DFT results

According to GGA-PBEsol, the (10-10) surface of beta-Sn3N4 in P63/m (7.6 Å film) has a specific surface energy of 1.32 J m⁻².
At the PBE+D3(BJ) level, the InAgSe₂ (112̄0) surface in P3m1 (film thickness 8.6 Å) (remark: doubtful: it includes the strain energy of another functional's geometry) shows a specific surface energy of 0.30 J m⁻².
According to GGA-PBEsol, the CuPt-ordered In₀.₅Al₀.₅P (112̄0) surface in R3m (film thickness 4.0 Å) has a specific surface energy of 0.66 J m⁻².
At the GGA-PBE level, the ordered Cd₀.₅Zn₀.₅Te (112̄0) surface in R3m (film thickness 4.4 Å) (remark: doubtful: it includes the strain energy of another functional's geometry) shows a specific surface energy of 0.21 J m⁻².
According to vdW-DF-C09, the (110) surface of tetragonal WSi2 in I4/mmm (11.4 Å film) (remark: doubtful: it includes the strain energy of another functional's geometry) has a specific surface energy of 2.80 J m⁻².
At the GGA-PBE level, the α-PbMgNa₂ (101̄0) surface (film thickness 13.4 Å) shows a specific surface energy of 0.57 J m⁻².
At the GGA-PBEsol level, the CrSr₃N₃ (0001) surface in P6₃/m (film thickness 5.3 Å) (remark: doubtful: it includes the strain energy of another functional's geometry) shows a specific surface energy of 0.67 J m⁻².
According to PW91, the wurtzite-derived MgGeN₂ (100) surface (film thickness 8.3 Å) (remark: doubtful: it includes the strain energy of another functional's geometry) has a specific surface energy of 1.72 J m⁻².